When fluorite-type SiO2 (space group Fm-3m) is calculated with vdW-DF, the E − E(P3221) is 1195 meV atom⁻¹.
We ran rigid-ion Morse (force field) on quartz-type GeO2 and found that its E − E(P3221) is 0.00 meV atom⁻¹.